Task: estimate the vdW-DF-cx result for InHgF3 (Pm-3m).
Answer: frequency of the lowest Γ-point optical mode (negative values denote imaginary frequencies) -105.9 1/cm